{"formula": "KCdSb", "sg": "P4/nmm, tetragonal", "case": "+1.5% [110] uniaxial strain", "xc": "AM05", "energy difference ΔE with respect to the unstrained lattice [meV atom⁻¹]": 0.598, "σ_uniaxial (tensile > 0) [GPa]": 0.467}
{"formula": "GeBiSbS4", "case": "sheet, +1% uniaxial strain in its plane, at right angles to a shortest lattice vector", "xc": "vdW-DF", "energy difference ΔE with respect to the unstrained lattice [meV atom⁻¹]": 0.466, "uniaxial stress as force per unit width (positive for tension) [N/m]": 0.716}
{"formula": "Ti₃Nb₂VN₆", "sg": "Amm2, orthorhombic", "case": "under biaxial strain of +1.5% in the (001) plane", "xc": "PET-OMat-S (machine-learned potential)", "energy difference ΔE with respect to the unstrained lattice [meV atom⁻¹]": 8.067, "average in-plane stress (tensile positive) [GPa]": 8.396}
{"formula": "ordered ZnS₀.₁Se₀.₈Te₀.₁", "sg": "Cm, monoclinic", "case": "under biaxial strain of -2% in the (001) plane", "xc": "GGA-PBEsol", "energy difference ΔE with respect to the unstrained lattice [meV atom⁻¹]": 7.198, "average in-plane stress (tensile positive) [GPa]": -2.454}